Calculated properties

crystal  system  functional  ground-state partial charge on As from Bader analysis [e]  Bader charge of As with the core hole (hole charge included) [e]
clean GaAs(110) surface  surface As atom (bonded to 3 Ga, and to Hf of the adsorbate; 0.2 Å below the adsorbate-free surface's top heavy atom; one of 2 alike) beside intact adsorbed HfCl4, coverage 0.74 per nm²  r2SCAN on r2SCAN+rVV10 geometries  -0.79  -0.80